{"compound": "amorphous In-Ga-Zn oxide (In:Ga:Zn = 1:3:6)", "system": "O atom (neighbours Ga at 1.94 Å (which has 4 O), Zn at 2.00 Å (5 O), Zn at 2.03 Å (4 O), In at 2.17 Å (5 O); 2.52 Å from the defect) at an O vacancy (charge +2; the missing O was bonded to 1 In, 1 Ga and 2 Zn; nearest metals Ga at 2.2 Å, Zn at 2.2 Å, Zn at 2.3 Å, In at 2.5 Å and Zn at 2.9 Å)", "method": "r²SCAN ΔSCF", "remark": "not checked against measurements; a learned potential made the glass; without the cell's charged background, about 0.2 eV higher per unit of positive charge", "ΔBE(O 1s) relative to the O mean in the defect-free film [eV]": 0.87}
{"compound": "reaction Ni(iPr-dad)2* → Ni(CH3CH(CH3)NCHCHNC(CH3)CH3)(iPr-dad)* + H* on Al/Ni-terminated NiAl(110) precovered with 7.3 CH3 per nm²", "system": "1.64 nm² cell, iPr-dad: 1,4-diisopropyl-1,4-diazabutadiene", "method": "harmonic transition-state theory on RPBE//rev-vdW-DF2", "remark": "the barrier may be too high, as the path starts above the reactants' lowest state; may be too fast, as any rise to the separated fragments isn't counted", "log10(reaction probability per collision from the gas) at 300 °C, site blocking by the layer ignored": -32.1}
{"compound": "near-interface carbon interstitial in SiO2/4H-SiC(1-100)", "system": "on the amorphous SiO2 side of interface 1 at 1.1 Å, 1 C + 1 O neighbours in the +2 state and 1 O in the -2 state", "method": "HISS", "remark": "one site in one model; includes a wider rearrangement of the stack; its rebonding leaves an atom further out short of a bond; the same calculation in HSE06 missed its lab check", "U_eff = E(q+1) + E(q−1) − 2E(q) at q = +1 [eV]": 2.04, "U_eff = E(q+1) + E(q−1) − 2E(q) at q = 0 [eV]": 1.11, "U_eff = E(q+1) + E(q−1) − 2E(q) at q = -1 [eV]": 0.84}
{"compound": "ruthenium substituted for molybdenum at the (112)[1-10] symmetrical tilt grain boundary in C11b-structured MoSi2", "system": "solute on the roomiest Mo site, 0.82 nm² of boundary per solute atom", "method": "r²SCAN", "remark": "not checked against measurements", "impurity segregation energy with respect to a substitutional lattice site in bulk MoSi2 (negative if bound) [eV]": 0.25}